First-principles data

GaSn2Sb (I-42d)
functional: r2SCAN+rVV10
mean Ga Bader volume: 24.2 Å^3
mean Sn Bader volume: 32.2 Å^3
mean Sb Bader volume: 38.8 Å^3

Ni7Ge (Fm-3m)
functional: DFT (r2SCAN)
modulus of rigidity: 95.3 GPa
Young's modulus: 248 GPa
Poisson coefficient: 0.30
ρ_calc: 9.28 g/cm^3
bulk modulus −V(∂P/∂V): 209 GPa
universal anisotropy: 0.66

rubidium iron molybdate (P-3m1)
functional: r2SCAN+U
conduction-band density-of-states effective mass: 6.9 m_e
conduction-band effective DOS at 300 K: 4.5e+20 cm^-3
energy distance to the next-lowest conduction band with the same spin orientation: 0.09 eV
effective mass of a hole (m*_h): 6.1 m_e
hole DOS effective mass: 9.3 m_e
valence-band effective DOS at 300 K: 7.1e+20 cm^-3

Sc6PdCu5 (Cmmm)
functional: DFT (r2SCAN)
remark: metallic, and in good metals electrons carry most of the heat
Pugh's ratio B/G: 2.33
longitudinal sound velocity: 5.29 km/s
v_t: 2.76 km/s
mean acoustic wave velocity: 3.09 km/s
Debye temperature: 357 K
minimal lattice thermal conductivity (k_min): 0.91 W m-1 K-1